Simulation summary

formula	case	functional	remark	result
Mo(CH₂CHCH₂)(CO)(ads) → Mo(CH₂CHCH₂)(ads) + CO(ads) on Mo(321)	-	optB88-vdW//rev-vdW-DF2	this method puts whole depositions too far uphill	reaction energy (each species adsorbed separately) 0.35 eV
clean Ru(0001)	surface Ru atom (bonded to 9 Ru, and to F of the adsorbate; level with the adsorbate-free surface's top heavy atom; one of 11 alike) beside the adsorbed product of the step WF4* → WF3* + F* (earlier: WF6 dissociates at its bond to F, then the fragment gives F to the face), surface coverage 0.99 nm⁻²	PBEsol ΔSCF on r2SCAN+rVV10 geometries	its lab check passed, but had no case like this; the product may have lower forms	core-level Ru 3d5/2 binding energy (from the Fermi level, calibrated to one measured line) 279.78 eV; core-level Ru 3d5/2 binding-energy shift (relative to the substrate's own line) -0.21 eV